[r2SCAN ΔSCF on r2SCAN+rVV10 geometries] bare C54-TiSi2(001), Cl atom (in Cl3W; bonded to W, and to Ti of the surface; one of 2 alike) of reacted WCl6 (split into Cl3W (on Si and Ti) and 3 × Cl (on Ti)), coverage 0.64 per nm² (remark: its lab check passed, but had no case like this; the thin slab distorts; the surface is metastable, as it has a lower form; other products may be lower): core-level Cl 2p3/2 binding energy (from the Fermi level, calibrated to one measured line) = 199.08 eV